PBE0-D3(BJ) on r2SCAN+rVV10 geometries run on GeO₂ in non-crystalline form, reaction Ge-O + HF → Ge-F + H-O of one molecule with one Ge-O bond, at one 1.76 Å bond picked as typical, with the attacked Ge bonded to O at 1.75, O at 1.76, O at 1.77 and O at 1.77 Å, and the leaving O to 2 Ge at an angle of 126° to the bond (remark: barely checked against measurements; a learned potential made the glass; probably about 0.2 eV too low, to judge by coupled cluster on molecules; the attacked bond doesn't fully break) finished: transition-state energy (relative to the free gas and the empty glass) = 0.65 eV, activation barrier (from the molecule's lowest state beside the bond) = 1.09 eV
scalar-relativistic MP2 run on isolated neutral As–Br atom pair, lowest electronic state found, relative to the separate atoms (remark: not checked against measurements) finished: interaction energy (0.6 Å apart) = 1053.4 eV, interaction energy (0.7 Å apart) = 581.7 eV, interaction energy (0.8 Å apart) = 338.4 eV, interaction energy (0.9 Å apart) = 208.7 eV, interaction energy (1 Å apart) = 134.1 eV, interaction energy (1.1 Å apart) = 87.82 eV
RPBE//rev-vdW-DF2 run on reaction TiH(N(CH3)2)2Cl* + H* → Ti(N(CH3)2)2Cl* + H2* on Al-terminated γ-TiAl(110) (remark: the saddle is only one stage's, and another may be higher; DFT didn't follow the whole path) finished: activation barrier from the separately adsorbed reactants = 1.33 eV
optB88-vdW//rev-vdW-DF2 run on surface-bound SiH₂Cl₂ on IrSi (011) in the b < a < c axis setting, Si-terminated (remark: the same calculation in rev-vdW-DF2 missed its lab check on binding energies; some starts fell apart, so it may be short-lived) finished: harmonic free energy of adsorption at 10 Pa (200 °C) = 0.68 eV, harmonic free energy of adsorption at 10 Pa (300 °C) = 0.92 eV, harmonic free energy of adsorption at 10 Pa (400 °C) = 1.15 eV
r2SCAN meta-GGA run on a-InGaZnO (In:Ga:Zn = 4:1:1), O atom (bonded to 2 In and 1 Ga; 3.75 Å from the defect) at interstitial H (charge +1; as a hydroxyl; nearest metals In at 2.6 Å, Zn at 2.6 Å, In at 2.7 Å, In at 2.8 Å and Ga at 3.2 Å) (remark: such values missed their lab check; a learned potential made the glass) finished: quadrupole coupling C_Q of ¹⁷O = 5.96 MHz, field-gradient asymmetry η = 0.22
ωB97X-D3(BJ) run on gaseous SiMe3(O2CH)⁻, doublet, anion of: (formato)trimethylsilane (remark: the ion is at best metastable) finished: smallest C-Si-O angle = 90 degrees, largest C-Si-O angle = 164 degrees, O-Si-O angle = 71 degrees
scalar-relativistic r2SCAN run on isolated neutral Ge–Sr atom pair, lowest electronic state found finished: energy of the next electron configuration found above the lowest (0.4 Å apart) = 0.58 eV, energy of the next electron configuration found above the lowest (0.7 Å apart) = 0.26 eV, energy of the next electron configuration found above the lowest (0.8 Å apart) = 0.39 eV, energy of the next electron configuration found above the lowest (0.9 Å apart) = 0.87 eV, energy of the next electron configuration found above the lowest (1.8 Å apart) = 0.87 eV, energy of the next electron configuration found above the lowest (2 Å apart) = 0.18 eV
GGA-PBEsol run on Cu (space group Fm-3m), under a constant hydrostatic tension of 2 GPa, in shear on (111) along [11-2], other stresses relaxed, stress and strain counted from the hydrostatic state finished: true shear stress (at 15.8% shear strain) = 2.37 GPa, true shear stress (at 17.5% shear strain) = 2.26 GPa